Calculated properties

At the HSE06 level, a Ti atom occupying an Al lattice site in ordered In₀.₂₅Al₀.₇₅As (No. 215) (chemically ordered alloy) (remark: this method missed its lab check on levels) shows an E_ZPL (hole capture, initial charge -1) of 1.59 eV, a relaxation energy for hole capture in charge state -1 of 0.13 eV, an average phonon energy ⟨ħω⟩ for hole trapping at a defect of charge -1 of 31 meV, a lower limit on the Huang–Rhys factor for hole capture by a center of charge -1 of 4.1, a classical energy barrier for hole capture by multiphonon emission at charge -1 of 4.26 eV and a peak emission energy E_em for hole capture at charge -1 (if radiative) of 1.47 eV.